Computed values

| crystal | case | functional | remark | result |
|---|---|---|---|---|
| interstitial hydrogen in the asymmetric Σ75 52.2° grain boundary (3 -4 0)/(2 -11 10) of body-centred cubic molybdenum | site ranked 190 of 210 from the most stable by a learned potential, 0.67 solute atoms per nm² | r²SCAN | not checked against measurements | solute segregation energy with respect to the most stable solute site in bulk Mo (negative for attraction) -0.07 eV |
| Cl diffusion along the coincidence interface of Mo(110) with Ta-terminated WC-type TaN(0001) | matched at 15:14 surface cells, rotated by 0.4°, TaN strained by 1.4% and -0.7% | GGA-PBEsol | the same calculation in r2SCAN missed its lab check; an idealized interface | ΔE_seg (reference: most stable solute site in bulk Mo, negative = segregation favored) -0.40 eV |
| B diffusion along the coincidence interface of Mo(001) with TiN(001) | matched at 8:9 surface cells, rotated by 45°, TiN strained by -0.7% and -0.7% | r²SCAN | this method missed its lab check; an idealized interface | ΔE_seg (reference: most stable solute site in bulk Mo, negative = segregation favored) -2.96 eV |